Simulation summary

When the reaction Al(CH3CH(CH2)CH3)3Cl* + ScCl2* → Al(CH3CH(CH2)CH3)2Cl* + Sc(CH3CH(CH2)CH3)Cl2* on Al/Sc-terminated Al3Sc(111) is calculated with r2SCAN+rVV10//rev-vdW-DF2 (remark: the same calculation in rev-vdW-DF2 missed its lab check; the saddle is only one stage's, and another may be higher; DFT didn't follow the whole path), the activation barrier from reactants adsorbed at infinite separation is 0.33 eV.